Calculated properties

formula & space group & functional & cesium electric field gradient (V_zz) [×10²¹ V/m²] & η of the EFG at Cs & Cs quadrupolar coupling magnitude [MHz] & highest pure quadrupole resonance frequency of cesium [MHz] & iron electric field gradient (V_zz) [×10²¹ V/m²] & η of the EFG at Fe \\
\hline
CsFeInF6 & C2 & r²SCAN+U & -7.07 & 0.16 & 0.587 & 0.125 & 20.1 & 0.17 \\